Simulation summary

Task: estimate the r²SCAN+rVV10 result for MnRu₄Ga₃ in R3̄m (using the MnCo₄Ga₃ cell parameters).
Answer: net magnetic moment μ 0.28 μB per atom

Task: estimate the AM05 result for Mn₃Pt₂ in P4/mmm (uniaxial strain ∥ [100]: +2%) (remark: not the ground state; doubtful).
Answer: net magnetic moment μ 1.82 μB per atom